{"compound": "interstitial H near the interface of Al2O3 on cation-terminated In0.5Ga0.5As(001)", "system": "0.4 Å into the amorphous Al2O3 from interface 1, the upper cation-terminated (001) face of In0.5Ga0.5As against Al2O3, bonded to 1 O at charge +1, bonded to 1 In at charge -1", "method": "DFT (r2SCAN)", "remark": "one site in one model; one charge is only metastable; includes a wider rearrangement of the stack; not converged with the cell's size; the same calculation in HSE06 missed its lab check", "transition level above valence band of In0.5Ga0.5As (+1/-1) [eV]": 0.84}
{"compound": "amorphous In-Zn mixed oxide with a molar In-to-Zn ratio of 1:2", "system": "O atom (bonded to 1 In and 4 Zn; 3.07 Å from the defect) at an O vacancy holding one H (charge +1; as H on metal; the missing O was bonded to 2 In and 2 Zn; nearest metals Zn at 1.9 Å, In at 2.1 Å, In at 2.2 Å, Zn at 2.7 Å and Zn at 3.4 Å)", "method": "DFT (r2SCAN)", "remark": "not checked against measurements; a learned potential made the glass; includes a lasting rearrangement of the glass; without the cell's charged background, about 0.2 eV higher per unit of positive charge; with the core hole its sign may differ", "initial-state O 1s binding-energy shift (relative to its element's mean in the defect-free film) [eV]": -0.27, "initial-state O 1s binding-energy shift (relative to the same atom without the defect) [eV]": -0.16}